GaAl₂BAs₄ [R3m] by SCAN+rVV10 -> computed direct gap Eg,dir 0.457 eV
Ta₃RuCd₂ [P4/mmm] by r2SCAN-L -> ΔEf 0.15 eV per atom
Bi₄Se₃O₄ [Amm2], biaxial ε∥ = -3.6%, (010) plane by PBEsol -> volume 18.6 A^3/atom
Sc₄Se₃STe₂ [C2], biaxial ε∥ = +2%, (010) plane by PET-MAD-S 1.6+D3(BJ) (machine-learned potential) -> volume 26.6 A^3/atom
Cs₂Pd₂PtSe₄ [Fmmm] by PBEsol (remark: doubtful) -> hole eff. mass (directional harmonic avg.) 1.851 m₀
Sr₂IrZn [Amm2] by PBEsol (remark: without LO-TO splitting) -> ω_max(Γ) 213 cm⁻¹
VFe₄Pd [F4̄3m] by r2SCAN+rVV10 (remark: doubtful) -> magnetization M 1.35 Bohr magnetons per atom
Cd₃HgZn₂TeSe₅ [Cm] by optPBE-vdW -> ΔEf -0.52 eV per atom